Simulation summary

| formula | case | functional | remark | adsorption energy (negative if bound) [eV] |
|---|---|---|---|---|
| H2O on hydroxylated α-Al2O3(0001) with 15.3 bridging OH per nm² | adsorbed as the whole molecule, 0.73 per square nanometre | r²SCAN+rVV10 | not checked against measurements | -0.70 |